Simulation summary

| Crystal | Symmetry | Theory | Result |
|---|---|---|---|
| Mg₃Pt₂Zn | Pnma | r2SCAN | average Mg Bader charge 1.57 e; average Pt Bader charge -2.38 e; average Zn Bader charge 0.05 e |
| Na₃Mg₂CoO₆ | C2/m | HSE06 | theoretical E_gap 2.13 eV |
| La11Mn4Ge6 | C2/m | r2SCAN | net magnetization 0.00 μ_B/atom |
| Sr₂AgSn | P4/mmm | r2SCAN | Sr–Ag nearest-neighbor distance 3.44 Å; Sr–Sn nearest-neighbor distance 3.44 Å |
| C₆H₄BCl₃N₂Se | C2/m | r2SCAN+rVV10 | C–H nearest-neighbor distance 1.08 Å; C–N nearest-neighbor distance 1.34 Å; B–N nearest-neighbor distance 1.54 Å; N–Se nearest-neighbor distance 1.76 Å; B–Cl nearest-neighbor distance 1.85 Å |
| Sr₂PtGa₃Al₄ | P4̄m2 | r2SCAN | Re(ε) at 633 nm 7.4; Im(ε) at 633 nm 24 |
| Pt₄Cu₅Ag | Pmmm | r2SCAN | Drude plasma frequency 5.90 eV; Fermi-surface rms average of vF 5.98 ×10⁵ m/s; product of resistivity and mean free path 9.46 ×10⁻¹⁶ Ω m²; minimum plasma energy ħω_p 5.14 eV; plasma frequency along the direction where it is highest 6.76 eV; ρ0λ along the best axis 6.47 ×10⁻¹⁶ Ω m² |
| CsIn₂Cl₃ | Pmc2₁ | r2SCAN+rVV10 | electron effective mass along [001] 0.68 m0; me* along a 0.71 m0; me*[010] 2.1 m0 |